Simulation summary

Q: What does r2SCAN give for Si at a Σ = 13 (431)[-111] symmetric tilt GB in body-centred cubic Mo (substituted for the most compressed Mo atom, one solute atom per 1.01 nm² of grain boundary) (remark: this method missed its lab check)?
A: The E_seg relative to a substitutional site in bulk Mo (negative if bound) is -0.77 eV.

Task: estimate the RPBE result for Zr at the Mo(110)/α-Al2O3(0001) coincidence interface with Al-terminated α-Al2O3 (areal solute density 1/0.77 nm⁻², commensurate 11:4 surface cells, θ = 7.1°, ε(Al2O3) = 2.4%, -3.9%) (remark: not checked against measurements; an idealized interface, with no sites tried inside the Al2O3; the cell's two interfaces act on each other across the thin layer).
Answer: min E_seg vs. substitutional solute in bulk Mo (E_seg < 0: segregation favored) -1.98 eV

Q: What does PBEsol give for fluorine segregated at the Mo(110)∥Ti(0001) coincidence interface (areal solute density 1/1.05 nm⁻², commensurate 15:14 surface cells, θ = 0.4°, ε(Ti) = 1.4%, -0.6%) (remark: not checked against measurements; an idealized interface, with no sites tried inside the Ti; the partner has distorted; a lower, rearranged form isn't counted)?
A: The min E_seg vs. substitutional solute in bulk Mo (E_seg < 0: segregation favored) is -4.83 eV.

Q: What does r2SCAN give for Ti at the coincidence interface of Mo(110) with β-Si3N4(0001) (substituting for Mo 1.0 Å from the interface plane, one solute atom per 1.05 nm², matched at 15:2 surface cells, rotated by 19.5°, Si3N4 strained by 3.6% and 1.5%) (remark: not checked against measurements; an idealized interface, with no sites tried inside the Si3N4)?
A: The E_seg relative to a substitutional site in bulk Mo (negative if bound) is -0.36 eV.

Q: What does r2SCAN give for sulfur segregated at the Mo(110)∥Ru(0001) coincidence interface (substituting on the most compressed Mo site, one solute atom per 1.05 nm², matched at 15:16 surface cells, rotated by 24.7°, Ru strained by 3% and 0.9%) (remark: not checked against measurements; an idealized interface, with no sites tried inside the Ru)?
A: The E_seg relative to a substitutional site in bulk Mo (negative if bound) is -0.90 eV.

Q: What does r2SCAN give for Nb at the Mo(110)/TiN(111) coincidence interface with N-terminated TiN (solute on the most open Mo site, one per 0.98 nm², 14:13 cell match, 0.8° rotation, TiN strain 0.2% and -2.7%) (remark: not checked against measurements; an idealized interface, with no sites tried inside the TiN)?
A: The E_seg relative to a substitutional site in bulk Mo (negative if bound) is 0.02 eV.